Relaxed structures from a DFT study of C on Si's site near the interface of nitrided SiO2 on 4H-SiC(11-20)

They can include metastable forms and reference structures, such as a clean host or a free molecule. Learned potentials proposed many of the starting structures, and made any amorphous part.

A periodic cell (C69H4N12O60Si106, charge +2), relaxed in r2SCAN:
251
Lattice="10.6618 0 0 0 10.0772 0 0.2082 1.0451 27.3764" pbc="T T T"
Si 2.621 0.177 0.587
C 2.708 2.139 0.56
Si 0.932 2.885 0.624
Si 8.005 0.412 0.714
Si 9.928 5.4 0.663
Si 6.182 7.828 0.7
C 6.288 9.702 0.703
Si 6.25 2.864 0.77
Si 4.566 5.301 0.765
Si 0.922 7.852 0.766
N 7.833 2.163 0.917
N 0.852 4.649 0.864
N 6.188 4.616 0.905
N 4.608 7.049 0.917
N 9.995 7.146 0.905
N 0.993 9.613 0.866
C 0.026 2.138 2.14
C 8.92 4.679 2.127
C 3.602 9.67 2.137
Si 0.062 0.248 2.175
Si 5.363 0.274 2.197
C 5.332 2.157 2.249
Si 3.563 2.753 2.189
Si 8.894 2.789 2.17
C 3.566 4.65 2.224
Si 1.801 5.288 2.196
Si 7.147 5.301 2.189
C 1.856 7.164 2.231
C 7.187 7.184 2.157
Si 3.631 7.765 2.208
Si 8.965 7.812 2.176
C 8.947 9.713 2.162
Si 2.711 0.228 3.716
Si 8.06 0.259 3.734
C 2.683 2.127 3.732
Si 0.903 2.761 3.718
Si 9.804 5.297 3.716
Si 6.287 7.811 3.732
C 6.272 9.701 3.736
C 8.051 2.161 3.757
Si 6.255 2.778 3.758
C 0.92 4.652 3.759
C 6.272 4.67 3.764
Si 4.477 5.288 3.756
C 4.503 7.185 3.775
C 9.816 7.194 3.755
Si 0.946 7.806 3.763
C 0.925 9.697 3.762
Si 0.055 0.249 5.309
Si 5.386 0.25 5.281
C 0.043 2.142 5.289
C 5.372 2.143 5.296
Si 3.586 2.761 5.274
Si 8.926 2.772 5.287
C 3.596 4.649 5.298
C 8.933 4.659 5.28
Si 1.815 5.286 5.286
Si 7.151 5.296 5.286
C 1.832 7.18 5.302
C 7.165 7.186 5.281
Si 3.614 7.809 5.301
Si 8.943 7.812 5.292
C 3.602 9.695 5.28
C 8.935 9.698 5.288
C 2.714 2.14 6.832
C 8.043 2.144 6.837
Si 0.935 2.767 6.823
Si 6.262 2.771 6.824
C 0.941 4.654 6.838
C 6.272 4.657 6.833
Si 4.488 5.288 6.828
Si 9.825 5.291 6.815
C 4.498 7.182 6.841
C 9.835 7.18 6.826
Si 0.95 7.808 6.846
Si 6.278 7.809 6.825
C 6.267 9.695 6.826
Si 2.722 10.326 6.84
Si 8.049 10.329 6.831
C 0.944 9.693 6.873
C 7.179 7.179 8.349
C 5.383 2.143 8.366
C 10.713 2.135 8.367
Si 3.603 2.768 8.371
Si 8.937 2.769 8.368
C 3.611 4.656 8.372
C 8.946 4.652 8.362
Si 1.826 5.28 8.38
Si 7.167 5.29 8.36
C 1.834 7.191 8.384
Si 3.62 7.808 8.39
Si 8.955 7.8 8.369
C 3.595 9.694 8.392
C 8.949 9.685 8.361
Si 5.395 10.329 8.379
Si 10.711 10.329 8.432
C 2.727 2.136 9.923
C 8.055 2.139 9.909
Si 0.934 2.703 9.922
Si 6.277 2.771 9.895
C 0.943 4.607 9.917
C 6.294 4.659 9.902
Si 4.514 5.288 9.903
Si 9.836 5.264 9.906
C 4.534 7.183 9.911
C 9.854 7.161 9.891
Si 0.949 7.827 9.939
Si 6.316 7.807 9.901
C 6.326 9.692 9.896
Si 8.117 10.334 9.924
Si 2.703 10.328 9.962
C 0.864 9.748 10.084
C 10.72 1.921 11.446
C 5.403 2.15 11.422
C 8.963 4.607 11.448
C 3.643 4.661 11.435
Si 1.848 5.254 11.433
Si 7.187 5.283 11.443
C 1.872 7.161 11.407
C 7.229 7.199 11.419
Si 9.027 7.827 11.441
C 9.162 9.755 11.44
Si 5.427 10.329 11.421
Si 8.951 2.698 11.466
Si 3.612 2.773 11.462
Si 3.655 7.798 11.463
C 3.639 9.693 11.453
C 10.718 10.315 11.482
Si 0.999 7.811 12.941
C 0.885 9.738 12.884
C 6.344 9.692 12.931
C 8.045 2.125 13.045
C 2.695 2.151 13.029
Si 0.909 2.673 12.997
Si 6.272 2.773 12.983
C 0.946 4.593 12.96
C 6.295 4.664 13.011
Si 4.505 5.295 13.003
Si 9.866 5.266 12.964
C 4.579 7.176 13.017
C 9.913 7.159 12.956
Si 6.351 7.799 12.985
Si 8.128 10.31 13.011
Si 2.692 10.352 12.967
N 5.243 2.139 14.247
N 2.016 7.124 14.205
N 10.598 2.001 14.322
N 3.507 4.633 14.301
N 7.35 7.132 14.276
N 9.04 9.567 14.336
Si 1.895 5.374 14.402
C 3.63 9.694 14.444
Si 5.357 10.454 14.358
Si 9.018 2.768 14.549
Si 3.661 2.878 14.479
C 9.022 4.665 14.549
Si 7.261 5.372 14.477
Si 3.595 7.83 14.482
Si 8.958 7.803 14.454
Si 10.622 10.332 14.53
H 3.159 10.053 15.37
O 6.339 10.067 15.562
O 0.94 5.162 15.716
H 8.434 2.245 15.801
O 6.465 4.912 15.796
O 9.67 7.105 15.752
Si 10.002 5.493 15.935
O 4.175 7.333 15.903
O 3.155 2.521 15.991
O 0.502 9.866 16.012
O 4.163 4.675 17.111
Si 5.746 5.04 17.229
Si 6.397 10.006 17.157
Si 3.344 3.317 17.423
O 9.549 5.034 17.407
Si 4.644 7.59 17.436
O 5.136 9.117 17.622
O 7.782 9.329 17.562
O 6.416 1.421 17.716
O 5.859 6.564 17.735
Si 0.563 9.947 17.671
O 0.427 1.426 18.052
O 1.905 3.568 18.077
O 6.419 3.991 18.242
O 1.978 9.397 18.22
O 4.234 2.493 18.502
O 3.442 7.309 18.47
O 10.092 9.131 18.506
Si 5.845 2.551 18.7
Si 0.948 2.627 18.99
Si 9.874 4.984 18.999
Si 8.544 9.257 18.984
O 0.437 6.002 19.318
Si 2.748 8.49 19.334
O 10.312 3.487 19.418
O 7.909 7.984 19.747
O 8.614 5.452 19.908
O 8.282 10.553 19.929
O 3.936 9.307 20.055
O 6.33 2.295 20.197
O 1.805 2.103 20.251
O 1.772 7.899 20.48
Si 0.66 6.766 20.737
Si 8.43 6.839 20.753
Si 7.223 1.173 20.951
O 9.896 7.377 21.22
O 6.151 10.124 21.442
Si 4.562 9.771 21.468
Si 2.346 1.809 21.733
O 3.751 1.035 21.835
O 1.045 5.702 21.901
O 7.452 6.621 22.013
O 8.063 1.942 22.11
O 1.176 0.946 22.465
O 4.295 8.582 22.535
O 2.624 3.153 22.603
O 9.681 4.109 22.632
O 7 4.207 22.921
Si 8.325 3.266 23.017
Si 0.18 5.144 23.155
Si 6.832 5.785 23.27
O 5.299 6.3 23.551
Si 4.935 7.876 23.832
O 10.183 6.357 23.973
O 6.386 8.531 24.058
Si 1.019 10.828 24.06
Si 2.305 3.377 24.171
O 1.192 4.526 24.248
O 10.134 10.709 24.446
O 1.896 9.568 24.531
O 8.58 2.784 24.556
O 7.682 5.976 24.653
O 1.656 2.04 24.814
O 7.556 10.521 25.04
O 3.591 3.741 25.075
Si 9.087 6.652 25.094
O 4.011 8.214 25.141
O 8.881 8.253 25.056
Si 8.892 1.334 25.183
Si 7.427 8.93 25.192
Si 2.848 9.162 25.762
Si 4.027 4 26.596
O 9.514 6.122 26.578
O 6.9 8.396 26.628
O 3.384 10.484 26.624
O 9.168 1.339 26.781
O 5.579 3.483 26.831
H 0.385 3.622 26.776
O 4.088 5.627 26.847
O 1.892 8.366 26.811
H 5.961 11.091 27.185

A periodic cell (C69H4N12O60Si106, charge +2), relaxed in r2SCAN:
251
Lattice="10.6618 0 0 0 10.0772 0 0.2082 1.0451 27.3764" pbc="T T T"
Si 2.635 0.178 0.587
C 2.724 2.137 0.561
Si 0.95 2.887 0.626
Si 8.016 0.409 0.715
Si 9.945 5.392 0.67
Si 6.195 7.822 0.703
C 6.301 9.696 0.702
Si 6.266 2.862 0.774
Si 4.585 5.293 0.768
Si 0.931 7.845 0.767
N 7.85 2.158 0.916
N 0.871 4.648 0.859
N 6.208 4.612 0.902
N 4.622 7.043 0.915
N 10.007 7.141 0.906
N 1.005 9.61 0.864
C 0.041 2.136 2.137
C 8.933 4.675 2.128
C 3.617 9.666 2.132
Si 0.067 0.25 2.161
Si 5.376 0.272 2.194
C 5.347 2.154 2.248
Si 3.582 2.751 2.192
Si 8.909 2.786 2.171
C 3.581 4.648 2.222
Si 1.819 5.279 2.196
Si 7.163 5.293 2.193
C 1.871 7.16 2.226
C 7.201 7.18 2.158
Si 3.644 7.76 2.204
Si 8.976 7.806 2.176
C 8.959 9.707 2.161
Si 2.724 0.228 3.703
Si 8.068 0.258 3.728
C 2.695 2.124 3.731
Si 0.92 2.759 3.715
Si 9.819 5.29 3.719
Si 0.955 7.796 3.749
Si 6.299 7.805 3.729
C 0.942 9.69 3.745
C 6.287 9.698 3.733
C 8.064 2.158 3.757
Si 6.27 2.775 3.758
C 0.932 4.649 3.754
C 6.284 4.668 3.764
Si 4.494 5.28 3.755
C 4.517 7.181 3.771
C 9.829 7.191 3.755
Si 5.401 0.249 5.269
Si 0.053 0.253 5.266
C 0.049 2.139 5.285
C 5.383 2.142 5.296
Si 3.602 2.757 5.269
Si 8.936 2.772 5.286
C 3.605 4.645 5.296
C 8.939 4.659 5.28
Si 1.83 5.273 5.28
Si 7.163 5.291 5.286
C 1.846 7.17 5.289
C 7.177 7.185 5.282
Si 3.624 7.801 5.288
Si 8.951 7.806 5.284
C 3.622 9.691 5.265
C 8.945 9.696 5.287
C 2.72 2.138 6.831
C 8.049 2.146 6.839
Si 0.945 2.761 6.815
Si 6.27 2.773 6.822
C 0.94 4.644 6.832
C 6.277 4.659 6.835
Si 4.498 5.279 6.822
Si 9.829 5.285 6.814
C 4.512 7.176 6.831
C 9.841 7.18 6.83
Si 0.955 7.786 6.815
Si 6.289 7.805 6.814
C 0.972 9.677 6.811
C 6.284 9.694 6.819
Si 2.743 10.327 6.808
Si 8.056 10.333 6.819
C 1.86 7.148 8.342
C 3.645 9.685 8.347
Si 10.701 10.333 8.334
C 5.388 2.148 8.369
C 10.707 2.129 8.371
Si 3.609 2.765 8.366
Si 8.932 2.778 8.366
C 3.615 4.65 8.374
C 8.943 4.659 8.366
Si 1.831 5.239 8.369
Si 7.166 5.294 8.361
C 7.18 7.186 8.356
Si 3.636 7.794 8.367
Si 8.953 7.798 8.36
C 8.953 9.69 8.372
Si 5.433 10.338 8.363
C 1.076 9.604 9.689
C 2.716 2.134 9.928
C 8.047 2.164 9.918
Si 0.923 2.677 9.929
Si 6.266 2.788 9.899
C 0.926 4.59 9.93
C 6.285 4.675 9.911
Si 4.508 5.296 9.904
Si 9.822 5.263 9.911
C 4.529 7.195 9.913
C 9.85 7.174 9.9
Si 0.963 7.758 9.883
Si 6.315 7.818 9.895
C 6.337 9.709 9.911
Si 2.772 10.334 9.908
Si 8.122 10.369 9.925
C 5.387 2.169 11.431
C 3.623 4.678 11.439
Si 1.832 5.26 11.44
Si 7.168 5.306 11.449
C 1.849 7.18 11.405
C 7.222 7.228 11.429
C 3.617 9.71 11.45
Si 5.416 10.349 11.418
C 10.663 1.904 11.533
Si 8.902 2.734 11.481
Si 3.599 2.792 11.467
C 8.942 4.629 11.463
Si 3.639 7.81 11.45
Si 9.025 7.832 11.456
C 9.185 9.795 11.481
C 10.516 10.453 11.811
Si 0.955 7.828 12.928
C 6.309 9.712 12.948
C 0.804 9.796 12.884
Si 2.653 10.397 12.95
C 2.67 2.187 13.04
Si 6.239 2.803 12.995
C 0.917 4.622 12.977
C 6.269 4.691 13.021
Si 4.481 5.319 13.006
Si 9.838 5.289 12.982
C 4.554 7.201 13.013
C 9.882 7.181 12.982
Si 6.328 7.814 12.988
C 8.014 2.151 13.075
Si 0.895 2.716 13.052
Si 8.063 10.35 13.09
N 1.98 7.164 14.198
N 5.211 2.17 14.259
N 3.479 4.668 14.31
N 7.316 7.158 14.292
N 10.571 2.041 14.379
Si 1.869 5.412 14.412
N 8.998 9.598 14.381
C 3.58 9.723 14.429
Si 5.311 10.485 14.368
Si 3.636 2.914 14.493
Si 7.229 5.398 14.492
Si 8.924 7.822 14.474
Si 3.564 7.858 14.469
Si 8.983 2.81 14.582
C 8.993 4.698 14.567
Si 10.565 10.379 14.61
H 3.105 10.078 15.355
O 6.291 10.098 15.573
O 0.915 5.203 15.726
H 8.39 2.283 15.828
O 6.434 4.926 15.807
O 9.637 7.134 15.775
O 4.143 7.364 15.891
O 3.125 2.547 15.999
Si 9.976 5.523 15.954
O 0.481 9.885 16.052
O 4.131 4.697 17.121
Si 5.714 5.061 17.241
Si 6.36 10.027 17.17
Si 3.314 3.338 17.436
O 9.527 5.049 17.42
Si 4.606 7.612 17.429
O 5.095 9.139 17.62
O 7.742 9.343 17.572
O 6.384 1.442 17.73
O 5.823 6.589 17.732
Si 0.538 9.968 17.719
O 0.387 1.447 18.081
O 1.872 3.585 18.082
O 6.387 4.015 18.257
O 1.955 9.433 18.265
O 4.205 2.515 18.513
O 3.397 7.326 18.451
O 10.059 9.139 18.519
Si 5.817 2.572 18.717
Si 0.922 2.65 19.012
Si 9.853 5.007 19.014
Si 8.509 9.272 18.995
O 0.417 6.026 19.323
O 10.289 3.512 19.439
Si 2.734 8.498 19.352
O 7.882 8.004 19.766
O 8.592 5.477 19.916
O 8.259 10.579 19.925
O 3.945 9.285 20.063
O 6.305 2.313 20.211
O 1.791 2.128 20.261
O 1.761 7.907 20.497
Si 0.643 6.779 20.749
Si 8.413 6.86 20.771
Si 7.206 1.191 20.962
O 9.882 7.397 21.227
O 6.145 10.132 21.448
Si 4.559 9.769 21.476
Si 2.342 1.819 21.739
O 3.744 1.037 21.815
O 1.03 5.704 21.899
O 7.443 6.632 22.031
O 8.054 1.952 22.114
O 1.176 0.951 22.466
O 4.294 8.588 22.547
O 2.633 3.157 22.61
O 9.684 4.104 22.638
O 7.002 4.215 22.931
Si 8.324 3.271 23.03
Si 0.179 5.142 23.163
Si 6.83 5.79 23.289
O 5.295 6.301 23.562
Si 4.938 7.878 23.843
O 10.176 6.354 23.974
O 6.392 8.531 24.058
Si 1.022 10.831 24.063
Si 2.313 3.381 24.18
O 1.202 4.534 24.248
O 10.135 10.711 24.44
O 1.905 9.574 24.528
O 8.582 2.784 24.564
O 7.682 5.979 24.668
O 1.655 2.046 24.814
O 7.559 10.521 25.037
O 3.601 3.738 25.079
Si 9.09 6.653 25.106
O 4.015 8.217 25.147
O 8.888 8.254 25.055
Si 8.897 1.332 25.187
Si 7.433 8.93 25.195
Si 2.853 9.166 25.764
Si 4.045 3.996 26.601
O 9.528 6.121 26.582
O 6.909 8.393 26.628
O 3.392 10.488 26.62
O 9.179 1.328 26.782
O 5.595 3.478 26.831
H 0.403 3.616 26.778
O 4.108 5.623 26.845
O 1.895 8.367 26.806
H 5.973 11.087 27.185

A periodic cell (C69H4N12O60Si106, charge -1, net moment 1 μB), relaxed in r2SCAN:
251
Lattice="10.6618 0 0 0 10.0772 0 0.2082 1.0451 27.3764" pbc="T T T"
Si 2.636 0.168 0.617
C 2.724 2.129 0.571
Si 8.018 0.401 0.74
Si 0.948 2.878 0.651
Si 9.95 5.384 0.691
Si 6.198 7.814 0.724
C 6.305 9.688 0.714
Si 6.266 2.851 0.794
Si 4.587 5.284 0.789
Si 0.937 7.839 0.788
N 7.854 2.151 0.917
N 0.876 4.643 0.859
N 6.212 4.605 0.904
N 4.623 7.037 0.914
N 10.01 7.135 0.905
N 1.006 9.603 0.869
C 0.042 2.127 2.145
C 8.934 4.667 2.13
C 3.62 9.658 2.142
Si 0.077 0.238 2.196
Si 5.378 0.262 2.218
Si 3.583 2.744 2.217
Si 8.912 2.776 2.19
C 3.583 4.641 2.228
Si 1.818 5.271 2.217
Si 7.164 5.283 2.21
C 1.875 7.153 2.232
C 7.205 7.17 2.161
Si 3.647 7.752 2.224
Si 8.981 7.798 2.194
C 8.964 9.7 2.168
C 5.348 2.145 2.254
Si 2.72 0.219 3.735
C 2.695 2.118 3.738
Si 0.918 2.751 3.742
Si 9.823 5.283 3.74
Si 6.299 7.799 3.749
C 6.287 9.691 3.743
Si 8.072 0.248 3.754
C 8.065 2.151 3.76
Si 6.272 2.766 3.778
C 0.936 4.645 3.757
C 6.286 4.661 3.767
Si 4.495 5.274 3.777
C 4.518 7.176 3.777
C 9.831 7.184 3.758
Si 0.958 7.794 3.774
C 0.938 9.687 3.767
Si 0.062 0.241 5.327
Si 5.393 0.24 5.295
C 0.052 2.134 5.289
C 5.382 2.135 5.298
Si 3.6 2.751 5.294
Si 8.94 2.76 5.306
C 3.606 4.642 5.299
C 8.941 4.651 5.281
Si 1.827 5.274 5.302
Si 7.166 5.283 5.304
C 1.842 7.173 5.301
C 7.177 7.178 5.285
Si 3.621 7.798 5.309
Si 8.953 7.8 5.303
C 3.613 9.687 5.284
C 8.945 9.689 5.294
C 2.718 2.134 6.831
C 8.049 2.137 6.836
Si 0.94 2.755 6.843
Si 6.272 2.76 6.84
C 0.946 4.646 6.831
C 6.277 4.65 6.833
Si 4.499 5.277 6.841
Si 9.835 5.279 6.832
C 4.506 7.176 6.839
C 9.841 7.174 6.829
Si 0.955 7.802 6.847
Si 6.282 7.8 6.83
C 6.273 9.688 6.831
Si 2.722 10.318 6.849
Si 8.056 10.321 6.843
C 0.949 9.689 6.883
C 5.382 2.137 8.364
C 10.715 2.134 8.371
Si 3.601 2.756 8.385
Si 8.945 2.755 8.384
C 3.611 4.648 8.367
C 8.943 4.643 8.36
Si 1.837 5.288 8.37
Si 7.172 5.28 8.371
C 1.847 7.181 8.361
C 7.179 7.174 8.352
Si 3.615 7.804 8.382
Si 8.956 7.794 8.371
C 3.591 9.692 8.397
C 8.951 9.682 8.367
Si 5.394 10.323 8.384
Si 10.714 10.322 8.462
C 2.705 2.137 9.919
C 8.053 2.136 9.913
Si 0.912 2.762 9.942
Si 6.282 2.76 9.899
C 0.955 4.66 9.881
C 6.28 4.651 9.899
Si 4.508 5.28 9.902
Si 9.833 5.264 9.908
C 9.844 7.149 9.886
C 4.524 7.179 9.905
Si 0.951 7.78 9.918
Si 6.302 7.805 9.895
C 6.327 9.69 9.899
Si 8.135 10.323 9.935
Si 2.67 10.321 9.963
C 0.855 9.664 10.1
C 5.389 2.145 11.421
C 10.698 2.268 11.424
C 3.631 4.652 11.435
C 8.91 4.657 11.445
Si 1.84 5.256 11.427
Si 7.159 5.294 11.437
C 1.872 7.148 11.409
C 7.187 7.189 11.415
Si 3.639 7.795 11.447
Si 8.998 7.784 11.428
C 3.631 9.691 11.446
C 9.149 9.672 11.445
Si 5.418 10.324 11.407
Si 3.595 2.762 11.452
Si 8.969 2.752 11.456
C 10.725 9.825 11.473
Si 0.873 2.717 12.946
Si 9.855 5.269 12.949
Si 0.994 7.768 12.937
C 0.874 9.653 12.873
C 6.337 9.693 12.927
Si 2.652 10.34 12.931
C 2.66 2.145 13.017
C 8.033 2.124 13.032
Si 6.267 2.765 12.973
C 0.947 4.638 12.985
C 6.273 4.658 13.012
Si 4.489 5.288 12.996
C 9.895 7.146 12.96
C 4.564 7.174 13.016
Si 6.334 7.8 12.968
Si 8.142 10.302 12.973
N 5.224 2.138 14.246
N 2.012 7.115 14.238
N 10.589 1.997 14.302
N 3.498 4.624 14.312
N 7.333 7.134 14.272
N 9.019 9.571 14.345
Si 5.334 10.452 14.323
Si 3.634 2.865 14.443
Si 1.884 5.377 14.403
Si 7.255 5.373 14.45
Si 8.95 7.808 14.425
C 3.607 9.695 14.422
Si 9.009 2.75 14.521
C 9.007 4.656 14.542
Si 3.579 7.833 14.46
Si 10.606 10.326 14.464
H 3.133 10.059 15.345
O 6.279 10.067 15.569
O 0.93 5.159 15.737
H 8.435 2.26 15.797
O 6.469 4.925 15.797
O 9.644 7.104 15.751
Si 9.986 5.493 15.901
O 4.178 7.36 15.905
O 3.145 2.519 15.986
O 0.497 9.88 15.989
O 4.16 4.684 17.125
Si 6.379 10.008 17.143
Si 5.744 5.05 17.21
Si 3.342 3.318 17.392
O 9.541 5.045 17.401
Si 4.642 7.597 17.425
O 7.766 9.331 17.555
Si 0.556 9.957 17.622
O 6.424 1.412 17.742
O 5.141 9.116 17.67
O 5.846 6.564 17.753
O 0.434 1.427 18.064
O 1.918 3.576 18.089
O 6.412 4.001 18.24
O 1.962 9.403 18.214
O 4.229 2.496 18.49
O 3.443 7.318 18.477
O 10.089 9.15 18.492
Si 5.838 2.56 18.684
Si 0.955 2.634 18.983
Si 9.878 4.992 18.973
Si 8.543 9.27 18.959
O 0.441 6.009 19.316
Si 2.738 8.501 19.316
O 10.322 3.5 19.419
O 7.923 8 19.749
O 8.629 5.46 19.909
O 8.278 10.562 19.922
O 3.91 9.329 20.062
O 6.32 2.314 20.194
O 1.803 2.123 20.266
O 1.774 7.905 20.479
Si 0.664 6.771 20.729
Si 8.441 6.848 20.744
Si 7.218 1.189 20.932
O 9.905 7.384 21.224
O 6.146 10.139 21.431
Si 4.557 9.781 21.463
Si 2.347 1.823 21.742
O 3.752 1.045 21.849
O 1.05 5.71 21.901
O 7.464 6.629 22.008
O 8.061 1.955 22.095
O 1.181 0.956 22.475
O 4.311 8.588 22.529
O 2.634 3.16 22.62
O 9.695 4.106 22.638
O 7.016 4.22 22.918
Si 8.333 3.268 23.017
Si 0.189 5.152 23.16
Si 6.849 5.798 23.273
O 5.312 6.309 23.541
Si 4.944 7.885 23.836
O 10.182 6.361 23.971
O 6.397 8.532 24.058
Si 1.026 10.836 24.073
Si 2.319 3.387 24.193
O 1.21 4.544 24.247
O 10.137 10.717 24.441
O 8.583 2.779 24.55
O 1.912 9.582 24.533
O 7.696 5.983 24.652
O 1.65 2.055 24.818
O 7.562 10.521 25.015
O 3.604 3.74 25.092
Si 9.101 6.656 25.116
O 4.01 8.222 25.13
O 8.887 8.256 25.05
Si 8.895 1.333 25.196
Si 7.432 8.932 25.205
Si 2.854 9.17 25.781
Si 4.043 3.99 26.629
O 9.539 6.123 26.581
O 6.905 8.4 26.628
O 3.394 10.49 26.623
O 9.166 1.323 26.781
O 5.597 3.473 26.837
H 0.415 3.614 26.79
O 1.891 8.367 26.805
O 4.114 5.619 26.85
H 5.972 11.082 27.202
